DFT-r2SCAN predicts that a configurationally random alloy of ZnₓMg₁₋ₓTiO₃ (x = 0.875) (space group R3̄, #148) has a mean nearest neighbour distances (Zn–O) of 2.12 Å and a mean nearest neighbour distances (Mg–O) of 2.10 Å.